When a (001) slab of arsenopyrite iron arsenic sulfide (t_film = 5.3 Å) is calculated with DFT-PBE (remark: doubtful: it includes the strain energy of another functional's geometry), the E_surf is 1.22 J m⁻².